Calculations on an isolated Mo adatom at the A step of stepped Al(111) (square microfacet) with r2SCAN+rVV10 (remark: the adatom is metastable, as it's lower once it enters or rearranges the surface) yield a d_NN(Al) at the step foot of 2.47 angstrom and an absolute Hirshfeld spin moment at the foot of the step of 0.61 μ_B.